{"compound": "Dy2PtAl6Si4", "space_group": "R-3m", "method": "r²SCAN", "bulk modulus [GPa]": 93}
{"compound": "Cu2Ta", "space_group": "P6/mmm, No. 191", "method": "r²SCAN", "bulk modulus [GPa]": 192}
{"compound": "TlInC2O6", "space_group": "C2/c, No. 15", "method": "r²SCAN", "bulk modulus [GPa]": 57}
{"compound": "InAu2Sr3", "space_group": "P4/mmm, No. 123", "method": "r²SCAN", "bulk modulus [GPa]": 39}
{"compound": "GaNi2", "space_group": "C2/m, No. 12", "method": "r²SCAN", "bulk modulus [GPa]": 193}
{"compound": "Ru5Ta3B2", "space_group": "P4/mbm, No. 127", "method": "r²SCAN", "bulk modulus [GPa]": 305}
{"compound": "ordered Hg0.5Cd0.5Se0.5S0.5", "space_group": "R3m, No. 160", "method": "r2SCAN+rVV10", "bulk modulus [GPa]": 58}
{"compound": "Sc2Pd5Au5", "space_group": "C2/m", "method": "r²SCAN", "bulk modulus [GPa]": 155}